Formula & System & Theory & Remark & Result \\
\hline
hydroxylated β-Ga2O3(010), with 5.8 terminal OH and 5.8 bridging OH per nm² & O atom (in C2H6GaO; bonded to C and Ga, and to Ga of the surface; accepting an H bond from O) of the adsorbed product of the step O-GaMe2* + N2O → O-GaMe(OMe)* + N2 (earlier: GaMe3 binds at O-H and loses Me as CH4), coverage 0.73 per nm² & HSE06 ΔSCF on r2SCAN+rVV10 geometries & its lab check passed, but had no case like this; the product may have lower forms & binding energy Eb of the oxygen 1s level with respect to the vacuum level of the surface without adsorbates (calibrated to one measured line) 537.10 eV; binding energy offset of the oxygen 1s photoemission peak from the substrate's own peak 1.34 eV \\
OH/H-terminated Si(100)-(2×1) (one of each per dimer, all OH on the same side of the dimer row) & surface O atom (bonded to H, and to Si of the adsorbate; donating an H bond to O; 1.4 Å above the adsorbate-free surface's top heavy atom) beside reacted SiF2 (turned into F2HOSi (with OH from the slab, on Si)), coverage 0.85 × 10¹⁴ cm⁻² & PBEsol ΔSCF on r2SCAN+rVV10 geometries & its lab check passed, but had no case like this; the surface is metastable, as it has a lower form; other products may be lower & binding energy Eb of the oxygen 1s level with respect to the vacuum level of the surface without adsorbates (calibrated to one measured line) 536.69 eV \\
pristine (001) facet of m-HfO₂ & O atom (in C5HF6O2; bonded to C, and to 2 Hf of the surface) of reacted hexafluoroacetylacetone (enol) (split into C5HF6O2 (on Hf and O) and H (on O)), coverage 0.95 × 10¹⁴ cm⁻² & PBEsol ΔSCF on r2SCAN+rVV10 geometries & its lab check passed, but had no case like this; the surface is metastable, as it has a lower form; other products may be lower & binding energy Eb of the oxygen 1s level with respect to the vacuum level of the surface without adsorbates (calibrated to one measured line) 537.36 eV; binding energy offset of the oxygen 1s photoemission peak from the substrate's own peak 1.18 eV \\
pristine (101) facet of anatase TiO₂ & O atom (bonded to H and C; donating an H bond to O) of intact adsorbed hexafluoroacetylacetone (enol), coverage 0.86 × 10¹⁴ cm⁻² & r2SCAN ΔSCF on r2SCAN+rVV10 geometries & its lab check passed, but had no case like this; at best metastable, as a reacted form is lower & binding energy Eb of the oxygen 1s level with respect to the vacuum level of the surface without adsorbates (calibrated to one measured line) 538.31 eV; binding energy offset of the oxygen 1s photoemission peak from the substrate's own peak 2.72 eV; initial-state O 1s chemical shift referenced to the substrate signal 0.52 eV; screening component of the substrate-referenced oxygen 1s binding-energy shift 2.20 eV \\